When the reaction Si-N + NH3 → Si-NH2 + H-N of one molecule with one Si-N bond in a-SiN:H with 20 at.% H (Si44N62H26 model) (one representative bond, d(Si–N) = 1.72 Å, forming ∠Si–N–Si = 123° and 147°, attacked Si bound to 4 N, leaving N to 3 Si) is calculated with r2SCAN+rVV10 (remark: the glass is a bond-switching model; other bonds change too; the attacked bond doesn't fully break), the ΔZPE‡ relative to the separated gas molecule and glass host is 0.07 eV and the ZPE correction to ΔE_rxn (relative to the separated gas molecule and glass) is 0.17 eV.
We ran r2SCAN+rVV10 on the reaction Zr-O + NH3 → Zr-NH2 + H-O of one molecule with one Zr-O bond in ZrO2 (amorphous) (one representative bond, d(Zr–O) = 2.05 Å, forming ∠Zr–O–Zr = 98° and 140°, attacked Zr bound to 7 O, leaving O to 3 Zr) (remark: a learned potential made the glass; other bonds change too; the attacked bond doesn't fully break; includes a lasting rearrangement of the glass) and found that its ΔZPE‡ relative to the separated gas molecule and glass host is -0.01 eV and its ZPE correction to ΔE_rxn (relative to the separated gas molecule and glass) is 0.11 eV.
When the reaction La-O + NH3 → La-NH2 + H-O of one molecule with one La-O bond in amorphous LaAlO3 (at one 2.79 Å bond picked for a low transition state, with the attacked La bonded to 6 O, and the leaving O to 4 La at angles of 87°, 127° and 130° to the bond) is calculated with r2SCAN+rVV10 (remark: a learned potential made the glass; other bonds change too; the attacked bond doesn't fully break), the ΔZPE‡ relative to the separated gas molecule and glass host is 0.01 eV and the ZPE correction to ΔE_rxn (relative to the separated gas molecule and glass) is 0.10 eV.
When the reaction Hf-O + H2O → Hf-OH + H-O of one molecule with one Hf-O bond in HfAl2O5 (amorphous) (one typical site with d(Hf–O) = 2 Å, CN(attacked Hf) = 7 O, CN(leaving O) = 1 Al + 2 Hf, angles at O = 103° and 121° to this bond) is calculated with r2SCAN+rVV10 (remark: a learned potential made the glass; other bonds change too; the attacked bond doesn't fully break), the ΔZPE‡ relative to the separated gas molecule and glass host is 0.11 eV and the ZPE correction to ΔE_rxn (relative to the separated gas molecule and glass) is 0.14 eV.